DFT results

HSE06 gives interstitial O in β-V2O5 (P21/m) a transition level above valence band (+2/+1) of 0.55 eV and a transition level below conduction band (+2/+1) of 2.34 eV.
r²SCAN+rVV10 gives cubic TmAu(110) deposited on cubic Y3Al5O12(110) (remark: this method failed a lab check: work of separation) a work of separation of 2.47 J/m².
r²SCAN+rVV10 predicts that the interface between Pd(001) and AlPO4(10−12) (berlinite structure) (remark: this method failed a lab check: a work of adhesion's change between two substrates) has a work of separation of 0.73 J/m², a work of adhesion (at most twice the metal's surface energy) of 0.73 J/m² and a contact angle of 131 degrees.
r2SCAN gives CdSe(000-1) with a Fe3Ge overlayer an interface energy of 0.96 J/m².
r²SCAN with spin–orbit coupling predicts that Ti2CrIr2AgAl2 (P-4m2, no. 115) has a magnetic anisotropy constant of 0.54 MJ/m³ and a magnetic anisotropy energy of 0.39 meV per magnetic atom.
r2SCAN gives Ca3La4Co2 (C2/m) a nearest neighbours (La–Co) of 2.55 Å, a nearest neighbours (Ca–Co) of 2.91 Å and a nearest neighbours (Ca–La) of 3.87 Å.
r2SCAN predicts that AgIrO4 (P-1, no. 2) has a sizes of spin moments (with spin-orbit coupling, Ir) of 0.22 μB.
r2SCAN gives the 193Ir Mössbauer resonance in Sr2Ir2Al (Immm, no. 71) a quadrupole splitting (Ir) of -4.83 mm/s, a field gradient Vzz (Ir) of -31.0 ×10²¹ V/m² and a field gradient's asymmetry (Ir) of 0.27.
r2SCAN predicts that Sc4CoSn (C2/c, no. 15) has a field gradient Vzz (Co) of -1.04 ×10²¹ V/m², a field gradient's asymmetry (Co) of 0.78, a quadrupole coupling size (Co) of 10.5 MHz, a highest NQR line (Co) of 2.11 MHz, a field gradient Vzz (Sn) of 13.3 ×10²¹ V/m² and a field gradient's asymmetry (Sn) of 0.23.
HSE06 with spin–orbit coupling gives holes in β1-K2ThF6 (remark: The holes are so heavy that they may hop rather than move in bands, which the calculation assumes) a highest power factor over relaxation time (300 K) of 9.2 ×10¹⁰ W/(m K² s), a highest power factor over relaxation time (600 K) of 10 ×10¹⁰ W/(m K² s) and a highest power factor over relaxation time (900 K) of 10 ×10¹⁰ W/(m K² s).
r2SCAN predicts that Fr3BiF7 (Cm, no. 8) has an electron mass (along a) of 2.7 m_e and an electron mass (along b) of 8.9 m_e.
r²SCAN with HSE06 band edges predicts that Si substituting for Al in GaAlF6 (R-3, no. 148) (Δμ at the growth limit of lowest defect ΔH_f) (remark: further charges may be stable) has a formation energy with Fermi level in mid gap of -1.04 eV.
r²SCAN+U gives MnRuO4 (I41md) an energy above hull of 7 meV/atom.
r²SCAN with HSE06 band edges predicts that a Nb antisite on the Sn site in Ba6SnNb4O18 (R-3m, no. 166) (Δμ at the growth limit of lowest defect ΔH_f) (remark: further charges may be stable) has a formation energy with Fermi level in mid gap of -0.85 eV.
HSE06 gives Na4LiCe3S8 (R-3m, no. 166) a theoretical band gap of 1.10 eV.
r²SCAN with spin–orbit coupling gives TiNb6V (Cmmm) a magnetic anisotropy constant of 0.014 MJ/m³ and a magnetic anisotropy energy of 0.012 meV per magnetic atom.
HSE06 with spin–orbit coupling gives BaCaMgP2 (Cmc2_1, no. 36) a undoped conductivity over relaxation time (600 K) of 6.5e-06 ×10¹⁸ per Ω m s.
r2SCAN predicts that the 119Sn Mössbauer spectrum of Cu2FeSnS4 (P-42m) has a field gradient Vzz (Sn) of 1.34 ×10²¹ V/m².
r²SCAN+rVV10 with HSE06 band edges gives I-42m Cu2ZnSiTe4(001) on Pna21 BiInO3(110) (remark: this method missed its lab check) a conduction offset (film less substrate) of -0.24 eV.
r²SCAN+rVV10 predicts that cubic PbS(110) deposited on cuprite Cu2O(110) has an interface dipole of -0.52 eV.
r²SCAN with spin–orbit coupling gives Co2Rh5Pt5 (C2/m, no. 12) an orbital moments (spins along [1 0 0.90], Co) of 0.066 μB and an orbital moments (spins along b, Co) of 0.077 μB.
r²SCAN with spin–orbit coupling predicts that MnIn2Se2S2 (R3m) has a magnetic anisotropy constant of 0.043 MJ/m³ and a magnetic anisotropy energy of 0.047 meV per magnetic atom.
r2SCAN predicts that the 197Au Mössbauer resonance in CaPtAuIn2 (P4/nmm, no. 129) has a quadrupole splitting (Au) of 0.20 mm/s, a field gradient Vzz (Au) of 1.87 ×10²¹ V/m² and a field gradient's asymmetry (Au) of 0.00.
r²SCAN+rVV10 and r²SCAN gives MgZnTe2 (Pmn2_1, no. 31) a hole polaron mass of 0.86 m_e.
r2SCAN predicts that V3PtC (R-3m, no. 166) has a colour CIELAB (L*) of 78, a colour CIELAB (a*) of 3, a colour CIELAB (b*) of -2 and a colour CIELAB (C*) of 4.
r²SCAN with spin–orbit coupling gives MnRh2Ir8 (C2/m, no. 12) an orbital moments (spins along b, Rh) of 0.004 μB, an orbital moments (spins along [0.22 0 1], Mn) of 0.086 μB and an orbital moments (spins along [0.22 0 1], Rh) of -0.003 μB.
r²SCAN with spin–orbit coupling predicts that Cr2Zn9Ga3 (P-3m1, no. 164) has a magnetic anisotropy constant of 0.15 MJ/m³ and a magnetic anisotropy energy of 0.10 meV per magnetic atom.
r²SCAN+rVV10 predicts that the Ir(110)/monolayer HfSe2 junction (remark: the sheet didn't stay whole) has a change of vacuum level on adding the sheet of -0.045 eV.
r²SCAN with HSE06 band edges gives Al substituting for Ti in Mg4TiN4 (P-1, no. 2) (Δμ at the growth limit of lowest defect ΔH_f) (remark: further charges may be stable) a formation energy with Fermi level in mid gap of 1.04 eV.
r2SCAN predicts that SrCoO2Br (Cmcm, no. 63) has a mean field temperature of 239 K, a Curie Weiss temperature of -237 K, a magnon bandwidth of 65 meV and a fastest magnon speed of 27 km/s.
r2SCAN gives Ti4FeRh (P4/mmm) a universal anisotropy index of 0.12.
r2SCAN gives NiPt5Bi (P4/mmm, no. 123) a states at the Fermi level per eV per atom of its element (Ni 3d) of 0.65, a states at the Fermi level per eV per atom of its element (Pt 5d) of 0.59, a states at the Fermi level per eV per atom of its element (Bi 6s) of 0.068 and a states at the Fermi level per eV per atom of its element (Bi 6p) of 0.28.